LaYScAlO6 [R3, no. 146]; LDA (VWN) (remark: doubtful); directionally averaged hole effective mass (harmonic mean) 1.049 mₑ